Computed values

PBEsol gives a sheet of WSnS4 (remark: doubtful) a near-Fermi-level density of states (DOS, window half-width ≈ 0.4 eV) of 0.320 states/eV per atom.
PBEsol predicts that neutral Si_{Ni} in rhombohedral Ni3Nb2Si [R-3m] (24-atom cell) has a near-Fermi-level density of states (DOS, window half-width ≈ 0.4 eV) of 1.060 states/eV per atom.
optB88-vdW gives a neutral Ru-on-W antisite in WRuO4 [Cmmm] (24-atom cell) a near-Fermi-level density of states (DOS, window half-width ≈ 0.4 eV) of 0.491 states/eV per atom.
HSE06 predicts that neutral V_{Mg} (site 2 of 2) in tetragonal BiPt12Mg3 [P4/mmm] (32-atom cell) has a near-Fermi-level density of states (DOS, window half-width ≈ 0.4 eV) of 0.565 states/eV per atom.
HISS gives Pt_{Ag} in tetragonal AgAu2 [I4/mmm] (1 in 9) (remark: doubtful) a near-Fermi-level density of states (DOS, window half-width ≈ 0.4 eV) of 0.192 states/eV per atom.
r²SCAN+SOC gives Sb_{As} in tetragonal La2AsSe [I41/amd] (1 in 8) a near-Fermi-level density of states (DOS, window half-width ≈ 0.4 eV) of 0.421 states/eV per atom.
TPSS gives triclinic Al2Hf5CaN2 [P-1] (far pair) a near-Fermi-level density of states (DOS, window half-width ≈ 0.4 eV) of 0.570 states/eV per atom.
LDA (VWN) gives orthorhombic InAuCa [Pnma] a near-Fermi-level density of states (DOS, window half-width ≈ 0.4 eV) of 0.469 states/eV per atom.
r2SCAN gives Sb_{Te} (10-fold site) in tetragonal Tl9SmTe6 [I4/m] (16.7% Sb) a near-Fermi-level density of states (DOS, window half-width ≈ 0.4 eV) of 0.540 states/eV per atom, a spin polarisation near the Fermi level of 30.31 %, a total spin magnetic moment of the cell of 4.999 μB and a max. atomic spin moment m_s of 5.238 μB.
HISS gives tetragonal AlGaPt2Sr [I-4m2] a near-Fermi-level density of states (DOS, window half-width ≈ 0.4 eV) of 0.362 states/eV per atom.
r²SCAN+rVV10 gives a neutral Fe vacancy (12-fold site) in Fe7GaN2 [Fm-3m] (40-atom cell) a near-Fermi-level density of states (DOS, window half-width ≈ 0.4 eV) of 0.666 states/eV per atom, a spin polarisation near the Fermi level of -66.71 % and a max. atomic spin moment m_s of 3.132 μB.
r2SCAN gives monoclinic PbSi7C2 [Cm] a near-Fermi-level density of states (DOS, window half-width ≈ 0.4 eV) of 0.061 states/eV per atom.
r2SCAN predicts that alpha-Ti [P63/mmc] has a near-Fermi-level density of states (DOS, window half-width ≈ 0.4 eV) of 1.163 states/eV per atom.
vdW-DF2 predicts that Lu_{Ir} in cubic IrNb3 [Pm-3n] (25% Lu) has a near-Fermi-level density of states (DOS, window half-width ≈ 0.4 eV) of 1.015 states/eV per atom.
r2SCAN gives VPd4Ni3Ge4 [P-4m2] a near-Fermi-level density of states (DOS, window half-width ≈ 0.4 eV) of 0.412 states/eV per atom, a spin polarisation near the Fermi level of -14.43 % and a max. atomic spin moment m_s of 1.795 μB.
r2SCAN predicts that neutral Zn_{i} in tetragonal ordered Mg0.5Zn1.5LaAl2 [P-4m2] (30-atom cell) has a near-Fermi-level density of states (DOS, window half-width ≈ 0.4 eV) of 0.283 states/eV per atom.
r2SCAN gives Sc substituting for Ta (next to 6 Nb and 2 Ta) in Ta3Nb13 [Amm2] (1 in 6) a near-Fermi-level density of states (DOS, window half-width ≈ 0.4 eV) of 1.352 states/eV per atom.
HSE12 predicts that neutral V_{Sc} in cubic CuPdSc2 [Fm-3m] (32-atom cell) has a near-Fermi-level density of states (DOS, window half-width ≈ 0.4 eV) of 0.505 states/eV per atom.
r2SCAN predicts that neutral V_{Ba} in orthorhombic Co4La2Ba2O11 [Pmmm] (38-atom cell) has a near-Fermi-level density of states (DOS, window half-width ≈ 0.4 eV) of 0.376 states/eV per atom, a spin polarisation near the Fermi level of -45.54 %, a total spin magnetic moment of the cell of 25.31 μB and a max. atomic spin moment m_s of 2.478 μB.
mBEEF gives Cl_{Te} (next to 6 Te) in tetragonal PbTe3 [P4/nmm] (1 in 24) a near-Fermi-level density of states (DOS, window half-width ≈ 0.4 eV) of 0.431 states/eV per atom.
r²SCAN-L gives Pb_{Al} (site 9 of 9) in tetragonal Al9CuAgPt [P4mm] (1 in 36) a near-Fermi-level density of states (DOS, window half-width ≈ 0.4 eV) of 0.311 states/eV per atom.
PBEsol gives Mg_{W} in inverse trirutile V2WO6 (1 in 4) a near-Fermi-level density of states (DOS, window half-width ≈ 0.4 eV) of 0.472 states/eV per atom, a spin polarisation near the Fermi level of 59.30 %, a total spin magnetic moment of the cell of 11.72 μB and a max. atomic spin moment m_s of 1.242 μB.
r²SCAN+rVV10 predicts that neutral V_{Ag} in tetragonal Ag2BaBSe4 [I-42m] (32-atom cell) has a near-Fermi-level density of states (DOS, window half-width ≈ 0.4 eV) of 0.356 states/eV per atom.
r2SCAN gives Cd_{Mg} (3-fold site) in monoclinic Zn4Mg7Ca3 [C2/m] (1 in 21) a near-Fermi-level density of states (DOS, window half-width ≈ 0.4 eV) of 0.515 states/eV per atom.
BEEF-vdW predicts that P_{N} in cubic Ga2Ti3N [P4132] (1 in 4) has a near-Fermi-level density of states (DOS, window half-width ≈ 0.4 eV) of 0.705 states/eV per atom.
r2SCAN gives hexagonal Al3RuNb2 [P63/mmc] a near-Fermi-level density of states (DOS, window half-width ≈ 0.4 eV) of 0.624 states/eV per atom.
HSE06 gives a neutral Sr vacancy in SrIr2B2 [Fddd] (30-atom cell) a near-Fermi-level density of states (DOS, window half-width ≈ 0.4 eV) of 0.156 states/eV per atom.
r2SCAN gives Mo_{W} in cubic Mn4WNb [F-43m] (1 in 4) a near-Fermi-level density of states (DOS, window half-width ≈ 0.4 eV) of 1.010 states/eV per atom, a spin polarisation near the Fermi level of 37.57 % and a max. atomic spin moment m_s of 1.917 μB.
rev-vdW-DF2 predicts that Mo_{V} (site 1 of 2) in monoclinic ordered Hf0.5Ti2.5VN2 [Pm] (25% Mo) has a near-Fermi-level density of states (DOS, window half-width ≈ 0.4 eV) of 0.573 states/eV per atom.
PBEsol predicts that a neutral As vacancy in Sc5As3 [P63/mcm] (32-atom cell) has a near-Fermi-level density of states (DOS, window half-width ≈ 0.4 eV) of 0.858 states/eV per atom.
r²SCAN+rVV10 predicts that Ta_{W} in monoclinic WAs2 [C2/m] (25% Ta) has a near-Fermi-level density of states (DOS, window half-width ≈ 0.4 eV) of 0.413 states/eV per atom.
PBEsol+U predicts that cubic ReU3O12 [Im-3m] (remark: doubtful) has a near-Fermi-level density of states (DOS, window half-width ≈ 0.4 eV) of 0.316 states/eV per atom and a spin polarisation near the Fermi level of 47.10 %.